Simulation summary

| crystal | system | method | remark | net Ir deposition per ALD cycle at 100 °C [atoms/nm²] |
|---|---|---|---|---|
| thermal ALD of Ir on Ir(111) using IrCl3 and SiH(CH3)3 | doses: 10 Pa for 2 s then 100 Pa for 10 s, with 5 s purges | a mean-field microkinetic model on RPBE//rev-vdW-DF2 (worse than guessing on published processes) | this model missed its lab check; no growth of Ir, with solid C favoured; that may be false, as this functional puts deposition too far uphill | 0.00 |